HSE06 ΔSCF on r2SCAN+rVV10 geometries run on clean monoclinic HfO2(-111) slab, F atom (in F4Ta; bonded to Ta; one of 2 alike) of reacted TaF5 (split into F4Ta (on Hf and O) and F (on Hf)), surface coverage 0.76 nm⁻² (remark: its lab check passed, but had no case like this; other products may be lower) finished: core-level F 1s binding energy (from the vacuum level of the adsorbate-free surface, calibrated to one measured line) = 689.96 eV
PBEsol ΔSCF on r2SCAN+rVV10 geometries run on Ge(100)-(2×1), with one OH and one H on each dimer, and every OH on the same side of the row, F atom (bonded to Ge of the surface) of reacted XeF2 (split into Xe (with no bond to the surface) and 2 × F (on Ge)), coverage 0.78 per nm² (remark: its lab check passed, but had no case like this; other products may be lower) finished: core-level F 1s binding energy (from the vacuum level of the adsorbate-free surface, calibrated to one measured line) = 689.25 eV